Calculations on adsorbed Sb cluster of size n = 5 on Si(111) whose top Si atoms each carry one H with r2SCAN+rVV10 (remark: this method missed its lab check; reactions weren't searched for, so a lower one may exist) yield an energy of a surface-bond-breaking form relative to the ground-state intact form of -0.11 eV.
Calculations on the gas-phase dissociative ionization e⁻ + ZnMe(SH) → Zn(SH)⁺ + CH3 + 2 e⁻ with B2GP-PLYP-D3(BJ)//ωB97X-D3(BJ) (remark: not checked against measurements) yield a thermodynamic threshold (T = 0 K) of 11.19 eV.
Calculations on the reaction HfCp(OMe)3 → Hf(C5H5)(OMe)2* + OMe* (HfCp(OMe)3 = (cyclopentadienyl)trimethoxohafnium) on clean (110) surface of tungsten (surface cell area 1.13 nm²) with rev-vdW-DF2//r2SCAN+rVV10 (remark: not checked against measurements) yield an energy of the adsorbed products relative to the separated reactants of -3.39 eV.
Calculations on a Ga atom (bonded to 4 O; to 5 O without the defect; 2.42 Å from the defect) at an O vacancy (charge 0; the missing O was bonded to 2 In and 1 Ga; nearest metals In at 1.7 Å, In at 1.8 Å, Ga at 2.4 Å, Ga at 3.5 Å and In at 3.7 Å) in a-InGaZnO4 model prepared by cooling at 270 K/ps with HSE06 on r2SCAN geometries (remark: such values missed their lab check; a learned potential made the glass; includes a lasting rearrangement of the glass) yield a C_Q (e²qQ/h) of ⁷¹Ga of 47.7 MHz.
Calculations on the sublimation Hf2(C6H15NSi)2(NMe2)4(s) → Hf2(C6H15NSi)2(NMe2)4(g) (C6H15NSi has SMILES CC(C)(C)[Si](C)(C)[N-2]) (molecular crystal, space group P21/c, 2 formula units per primitive cell) with r2SCAN+rVV10//rev-vdW-DF2 (remark: the same calculation in rev-vdW-DF2 missed its lab check on differences between like compounds) yield a sublimation energy at 0 K without ZPE of 162.6 kJ mol⁻¹ and an approximate solid-to-gas enthalpy change at 298 K (static energy change − 2RT) of 157.7 kJ mol⁻¹.
With r2SCAN+rVV10, we obtain for In-substituted wurtzite Al0.75Sc0.25N (8.33% cation-site substitution) (zero stress, one Al32Sc12In4N48 special quasirandom structure (SQS), single-domain) an electronic (clamped-ion) part of the piezoelectric coefficient e33 of -0.55 C m⁻², an internal-strain part of the piezoelectric stress constant e33 of 2.62 C m⁻² and a clamped-ion elastic modulus C33 of 382 GPa.
With DFT (LDA), we obtain for polar orthorhombic HfO2 (space group 29) with cation-site Ba at 9.38% and compensating O vacancies on 4.69% of the O sublattice (relaxed lattice parameters and positions (zero stress), one Hf29Ba3O61 SQS, no configurational averaging) (remark: a more distorted form of the stress-free polar phase is lower) a mean static dielectric constant at fixed strain of 22.0, an εa at fixed strain (static, long axis) of 20.4, an εb at fixed strain (static) of 23.0 and an εcc(0) at fixed strain, c being the polar axis of 22.7.
With RPBE//PBE0-D3(BJ), we obtain for the gas-phase reaction CH3CH(CH3)NCCHNC(CH3)CH3 → CH3C(CH3)NCHCNH + CH3CHCH2 (remark: not checked against measurements) a heat of reaction, ΔH, at 298 K of 56.6 kJ mol⁻¹.
Calculations on the gas-phase reaction Mg(OMe)2 → MgH(OMe) + HCHO with r2SCAN-D4//PBE0-D3(BJ) (remark: not checked against measurements) yield a ΔrH(298 K) of 198.7 kJ mol⁻¹.
Calculations on polar orthorhombic Hf0.5Zr0.5O2 (space group 29) with cation-site Bi at 12.5% and compensating O vacancies on 3.12% of the O sublattice (relaxed lattice parameters and positions (zero stress), one Hf14Zr14Bi4O62 SQS, no configurational averaging) with r2SCAN+rVV10 yield a cell volume normalized per cation site of 34.71 Å^3 and a d_polar, anion average, referenced to fluorite sites of 0.250 angstrom.
Calculations on an In atom (bonded to 5 O; to 4 O without the defect; 3.37 Å from the defect) at an O vacancy (charge +2; the missing O was bonded to 3 In and 1 Zn; nearest metals In at 2.4 Å, Zn at 2.5 Å, In at 2.6 Å, In at 2.6 Å and In at 3.4 Å) in amorphous InGaZnO_x (In/Ga/Zn molar ratio 2/1/1) with DFT (r2SCAN) (remark: such values missed their lab check, which had only other elements; a learned potential made the glass; the sign means little, as η is near 1) yield a ¹¹⁵In nuclear quadrupole coupling constant (C_Q) of -311 MHz and a quadrupolar asymmetry of 0.90.
Calculations on D022 VNi3 in I4/mmm with TASK (remark: not checked against measurements) yield a ballistic-limit conductance per cross-sectional area, current crossing the (001) plane of 0.630 ×10¹⁵ S/m², a ballistic-limit conductance per cross-sectional area, current crossing the (100) plane of 0.596 ×10¹⁵ S/m², a ballistic-limit conductance per cross-sectional area, current crossing the (110) plane of 0.634 ×10¹⁵ S/m², a ballistic-limit conductance per cross-sectional area, current crossing the (101) plane of 0.603 ×10¹⁵ S/m², a ballistic-limit conductance per cross-sectional area, current crossing the (111) plane of 0.637 ×10¹⁵ S/m² and an orientation-averaged ballistic conductance per unit area of 0.626 ×10¹⁵ S/m².
Calculations on the reaction Co(acac)* + H* → Co* + Hacac* on Si-terminated CoSi2(111) (Hacac: acetylacetone (enol), acac: acetylacetonate) with rev-vdW-DF2 yield a Co-O separation at the saddle point for the dissociating bond of 2.38 angstrom, an O-H bond length in the transition state (forming bond) of 1.26 angstrom, an abs(ν_imag) at the TS, rigid slab of 1168 cm⁻¹, a net Bader charge of the adsorbate at the transition state of -0.63 e and a ZPE(TS) − ZPE(reactant state) of -0.08 eV.
Calculations on the reaction SiHCl3 → SiHCl2* + Cl* on amorphous Al2O3 with 7.2 OH/nm² (10 Pa gas pressure, 1.11 nm² cell) with transition-state theory on HSE06-D3(BJ)//r2SCAN+rVV10 (remark: r2SCAN+rVV10 missed its lab check on sticking probabilities; a product has no bond to the surface, and might desorb; includes a surface proton's move; one patch of a glass that a learned potential made; other bonds change too; the product can fall back, so it assumes a further step that takes 1 s; the slab has a lower form; with estimated vibrations) yield a log10 of the net rate per site in s⁻¹ at 150 °C, ignoring competing reactions of 1.1, a log10 of the net rate per site in s⁻¹ at 250 °C, ignoring competing reactions of -1.7, a log10 of the net rate per site in s⁻¹ at 350 °C, ignoring competing reactions of -3.6 and a log10 of the net rate per site in s⁻¹ at 450 °C, ignoring competing reactions of -5.0.
Calculations on the reaction [C5H9O2]* + HfCp(NMe2)3 → NMe2* + [C5H9O2]Hf(C5H5)(NMe2)2* (HfCp(NMe2)3 = (cyclopentadienyl)tris(dimethylamido)hafnium) at a full inhibitor layer of pivalic acid (bound by tBuCOOH + OH* → C5H9O2* + H2O; 3.3 per nm²), less one molecule per cell, on amorphous HfO2 with 6.7 OH/nm² (surface cell area 1.19 nm²) with r2SCAN+rVV10 (remark: not checked against measurements; an unconfirmed saddle; one patch of a glass that a learned potential made) yield an energy of the transition state with respect to the separated reactants of 0.88 eV and a ΔE‡ (from the adsorbed state) of 1.96 eV.
With r2SCAN+rVV10, we obtain for the clean AlN(10-10) surface with an adsorbed Pt_6 cluster (most stable flat-lying geometry) a r_min(Pt-Pt) within the cluster of 2.51 angstrom, a nearest-neighbor distance to a surface N atom of 1.97 angstrom, a Σq_Bader over the cluster atoms of -1.92 e, a net Hirshfeld spin moment of the cluster of 0.0 μ_B and a binding energy of the cluster to the surface, relative to the free cluster in the same frozen geometry (positive if bound) of 12.36 eV.
Calculations on the reaction HCHO* → CH2* + O* on Ir(211) with optB88-vdW//rev-vdW-DF2 (remark: not checked against measurements) yield a surface reaction energy ΔE, each adsorbate in its own cell of -0.67 eV.
With ωB97M-V//ωB97X-D3(BJ), we obtain for the gas-phase reaction VI2⁻ → VI + I⁻ (remark: not checked against measurements) a dissociation energy D_0 of 2.35 eV.
Calculations on rutile TiO2 codoped with 2 Al_Ti and 2 Sb_Ti per 8 f.u. (lowest arrangement found, stress-free, space group Cmmm, the ideal rutile cell's axes a ≤ b, single domain at 0 K and fixed strain) with r2SCAN+rVV10 with PBEsol's Born charges and ε∞ (remark: this method missed its lab check; undoped rutile TiO2 comes out much too soft) yield a c-axis relative permittivity between −1 and +1 MV/cm of 67.6, an induced dipole moment per unit volume along c in a 1 MV/cm field of 5.90 μC cm⁻² and an energy storage density at 1 MV/cm along c of 2.90 J/cm³.
Calculations on the breaking of the Si–C bond in Si(CH2SiH3)2(OH)-CH2SiH3 (model cluster for SiC or SiCO) by aqueous HF (3 more waters included explicitly, 1 mol dm⁻³ etchant, proceeds dissociatively) with ωB97M-V/C-PCM//B3LYP-D4 (remark: this method missed its lab check) yield a ΔGRC relative to isolated reactants (T = 25 °C) of 19.4 kJ mol⁻¹, a Gibbs energy at 25 °C of the hydrogen-transfer transition state TS1 with respect to the infinitely separated reactants of 154.6 kJ mol⁻¹, a G(INT1) − G(separated reactants) at 25 °C with the bond intact of 147.9 kJ mol⁻¹, a Gibbs energy of the second reaction intermediate referenced to the infinitely separated reactants (after bond scission, with no group in its place, 25 °C) of 123.9 kJ mol⁻¹ and a free energy of the product complex with respect to the isolated reactants at 25 °C of -84.6 kJ mol⁻¹.
Calculations on a Ga atom (bonded to 5 O at 1.91 to 1.98 Å) in amorphous In-Ga mixed oxide with a molar In-to-Ga ratio of 1:5 (defect-free, melt-quenched sample 1) with HSE06 on r2SCAN geometries (remark: such values missed their lab check; a learned potential made the glass) yield a C_Q (e²qQ/h) of ⁷¹Ga of 15.3 MHz.
Calculations on an ordered monolayer of the phosphonic acid C12H11O3P (R-PO(OH)2 → RPO3H* + H*, R = biphenyl-4-yl, H* on a surface anion) on pristine (101) face of TiO2 in the anatase structure (coverage 2.58 molecules nm⁻², 1 per surface cell) with r2SCAN+rVV10 on rev-vdW-DF2 geometries (remark: this kind of calculation missed its lab check; such changes were mostly too negative) yield a Φ_coated − Φ_uncoated (step in E_vac at zero band bending) of -1.82 eV.
Calculations on interstitial O next to interstitial O in hexagonal La2O3 in P-3m1 (in its lowest form at each charge) with DD-r2SCAN (remark: not checked against measurements) yield a (-2/-4) level relative to the valence band maximum of 2.46 eV, a pressure dependence of the (-2/-4) level above EV, d(ET − EV)/dP of 24 meV/GPa and a pressure coefficient of the energy separation from the (-2/-4) level up to the CBM of -21 meV/GPa.
Calculations on a vanadium-on-silicon substitution in beta-trisilicon tetranitride in P6_3/m, hexagonal (defect density 1e20 cm-3, -1 charge state, 2 unpaired spins, 300 K, BTE-RTA, electron-phonon scattering not included) with r2SCAN + T-matrix and Boltzmann transport (remark: this method missed its lab check on dopants that give free carriers; the defect's scattering is probably a little low; leaves out scattering by the defect's spin or reorientation; this method makes the pure crystal's conductivity far too high) yield a phonon frequency at 50% cumulative lattice thermal conductivity of 2.7 THz and a mean free path below which phonons carry 50% of the heat of 390 nm.
Calculations on rock-salt AlN doped with 16.7 at.% Sc (cation basis) (relaxed lattice parameters and positions (zero stress), one Al40Sc8N48 SQS, no configurational averaging) with HSE06 on r2SCAN+rVV10 geometries (remark: not checked against measurements) yield a VBM relative to wurtzite, aligned at the anions of 1.11 eV and a conduction band edge position relative to the wurtzite conduction band edge, aligned at the anions of -0.44 eV.
Calculations on the gas-phase reaction Ti(N(CH3)2)2Cl2 → TiH(N(CH3)2)Cl2 + CH3NCH2 with transition-state theory on ωB97M(2)//PBE0-D3(BJ) with Lindemann falloff (remark: the same calculation in ωB97M-V missed its lab check on main-group rates; the saddle lies below the separated products) yield a log10 k (s⁻¹) at 300 °C in 100 Pa N2 of -6.2.
With transition-state theory on HSE06-D3(BJ)//r2SCAN+rVV10, we obtain for the reaction O-H* + Ru(dmbd)(CO)3 → O-Ru(CO)3(dmbd·H)* (Ru(dmbd)(CO)3 = tricarbonyl(2,3-dimethylbutadiene)ruthenium) at a full inhibitor layer of butylphosphonic acid (bound by BuPO3H2 + OH* → PC4H10O3* + H2O; 3.4 per nm²), less one molecule per cell, on amorphous SiO2 with 4.1 OH per nm² (1.45 nm² cell, gas at 10 Pa) (remark: not checked against measurements; an unconfirmed saddle; one patch of a glass that a learned potential made; the product can fall back, so it assumes a further step that takes 1 s; the slab has a lower form; with estimated vibrations) a log10 of the net rate per site in s⁻¹ at 150 °C, ignoring competing reactions of -18.4, a log10 of the net rate per site in s⁻¹ at 250 °C, ignoring competing reactions of -17.6 and a log10 of the net rate per site in s⁻¹ at 350 °C, ignoring competing reactions of -17.0.
Calculations on interstitial hydrogen in amorphous gallium zinc oxide (Ga:Zn = 1:2) (mean over sites, EF = Ec, versus ½H2) with DFT (r2SCAN) (remark: a learned potential made the glass; not checked against measurements; some of its traps are shallow in r2SCAN, and may ionise in a larger cell) yield a charged-state formation energy (q = -1) of 0.57 eV.
With DD-RSH-CAM, we obtain for Sb_As in α-arsenic(III) telluride in C2/m, monoclinic (at the 4i position with 3 Te nearest neighbours at 2.67 Å on average) (remark: this method missed its lab check) an only stable charge state q of 0.00 e.
Calculations on the gas-phase dissociative electron attachment e⁻ + AlH(SiMe3) → AlH + SiMe3⁻ with r2SCAN-D4//ωB97X-D3(BJ) (remark: not checked against measurements) yield a thermodynamic threshold (T = 0 K) of 1.00 eV.
With DFT (r2SCAN), we obtain for wurtzite ZnO with Li on 25% of the cation sites and Sc on 25% of the cation sites (stress-free, one quasi-random Zn24Li12Sc12O48 cell) (remark: not checked against measurements) a lattice constant a of 3.382 angstrom and a c-axis lattice parameter of 4.746 angstrom.
Calculations on the Ge(SiH3)3–SiH3 molecule in water (starting structure, before any attack on the bond at the dash) with ωB97M-V/SMD//B3LYP-D4 yield a Ge-Si Wiberg bond order (bond to the leaving group) of 0.98, an intrinsic atomic orbital partial charge on the central germanium atom of -0.31 e, a q_IAO(leaving Si) of 0.46 e, an energy of the highest occupied molecular orbital of -9.599 eV and a LUMO energy (may be a diffuse state) of 0.896 eV.